Compound, Case, Functional, Remark, Result
α-cristobalite SiO₂(101) surface with 4.9 single silanol groups per nm², "band of the Mo-C stretch of C bonded to Mo and O (mixed with the skeletal bend at C bonded to Mo and O; the higher in wavenumber of 2 such; one mode per cell) at the reacting site after the step Mo(CO)6 → Mo(CO)5* + CO, A_cell = 1.6 nm²", rev-vdW-DF2, the product may have lower forms, ⟨d⟩ of the stretching bonds 1.965 angstrom
Si(110) covered with hydrogen except at the reacting site, "band of the Si-H stretch of SiH3 bonded to Si (one mode per cell) at the reacting site before the step SiH3* → SiH* + H2(g) (at two bonded surface atoms (Si-SiH3 and Si-H)), A_cell = 1.3 nm²", rev-vdW-DF2, -, ⟨d⟩ of the stretching bonds 1.491 angstrom
hydroxyl-terminated monoclinic HfO₂(-111) with 2.3 terminal and 2.3 bridged OH per nm², "band of the symmetric Hf-O stretch of OH bonded to two Hf (mixed with the symmetric Hf-O stretch of O bonded to two Hf; skeletal bend at Hf bonded to two Cl and three O; one mode per cell) at the reacting site before the step (O)2HfCl2* + H2O → (O)2HfCl(OH)* + HCl (earlier: HfCl4 binds at O-H and loses Cl as HCl, then the grafted group loses Cl as HCl to another O-H), A_cell = 1.3 nm²", rev-vdW-DF2, -, ⟨d⟩ of the stretching bonds 2.132 angstrom
Ge(100)-(2×1):H with one H bonded to each Ge of every dimer, "band of the antisymmetric Mo-O stretch of O bonded to Mo (one mode per cell) at the reacting site after the step Ge-H* + MoO2Cl2 → Ge-MoO2Cl* + HCl, A_cell = 1.3 nm²", GGA-PBEsol, the product may have lower forms, ⟨d⟩ of the stretching bonds 1.691 angstrom
"NH₂/NH-terminated β-Si₃N₄(0001) (6.0 NH₂ nm⁻², 6.0 NH nm⁻²)", "band of the N-H stretch of weakly hydrogen-bonded NH2 bonded to Hf and Si (the higher in wavenumber of 2 such; one mode per cell) at the reacting site after the step N-HfCl3* + NH3 → N-HfCl2(NH2)* + HCl (earlier: HfCl4 binds at N-H and loses Cl as HCl), A_cell = 1.5 nm²", rev-vdW-DF2, the product may have lower forms, ⟨d⟩ of the stretching bonds 1.025 angstrom
OH-terminated α-Al₂O₃(0001) with 15.3 bridging OH nm⁻², "band of the O-H stretch of hydrogen-bonded OH bonded to two Al (the lower in wavenumber of 2 such; one mode per cell) at the reacting site after the step O-H* + MoCl5 → O-MoCl4* + HCl, A_cell = 1.4 nm²", r2SCAN+rVV10, the product may have lower forms, ⟨d⟩ of the stretching bonds 0.973 angstrom; bond-projected interatomic force constant in Cartesian coordinates 43.5 eV/Å²; hydrogen-bonded H···O separation 2.03 angstrom